monoclinic Hf$_3$WO$_8$ (P2), neutral point defect V$_\text{O}$ (site 1 of 4), supercell size: 24 atoms, reference: pure elements
functional: DFT (LDA)
remark: doubtful: it includes the strain energy of another functional's geometry
formation energy: 6.66 eV

tetragonal FeIr$_3$ (P4/mmm), point defect W$_\text{Fe}$, 1 out of 8
functional: DFT-HSE06
density of states within about 0.4 eV of the Fermi level: 0.639 states/eV per atom
spin polarisation near the Fermi level: 3.48 %
net spin moment of the cell: 4.499 μB
largest spin moment on one atom: 3.685 μB

tetragonal Zr$_4$CoAg$_3$ (P4/mmm)
functional: PBEsol+DMFT
largest lasting moment of a d shell in the paramagnet: 0.683 μB
largest instantaneous moment of a d shell: 1.567 μB
mass enhancement of the quasiparticles: 1.313

tetragonal La$_2$Ir$_4$CuP$_3$ (P$\bar{4}$m2), point defect Ca$_\text{La}$, 1 out of 6
functional: rev-vdW-DF2
density of states within about 0.4 eV of the Fermi level: 0.385 states/eV per atom